Calculated properties

r2SCAN gives an O atom (neighbours Ga at 1.85 Å (which has 4 O), Zn at 2.04 Å (5 O), In at 2.10 Å (6 O); 3.09 Å from the defect) at an O vacancy holding one H (charge -1; as H on metal; the missing O was bonded to 2 In, 1 Ga and 1 Zn; nearest metals Zn at 1.6 Å, In at 2.0 Å, In at 2.7 Å, Ga at 3.3 Å and Zn at 3.4 Å) in low-density a-InGaZnO4 model with ρ = 5.53 g·cm⁻³ (remark: not checked against measurements; a learned potential made the glass; metals trap two of the electrons, and in HSE06 such forms are almost never as stable as charge +1; includes a lasting rearrangement of the glass; without the cell's charged background, about 0.2 eV higher per unit of positive charge; with the core hole its sign may differ) an initial-state O 1s core-level binding energy shift relative to the O average in the defect-free film of -0.98 eV and an O 1s BE shift (initial state only, same atom, defective minus pristine) of -1.16 eV.